First-principles data

Compound  Theory  Remark  Adatom adsorption energy, E_ads = E(slab+atom) − E(slab) − E(atom) [eV]
P adatom on Au(111)  GGA-PBEsol  not checked against measurements  -4.152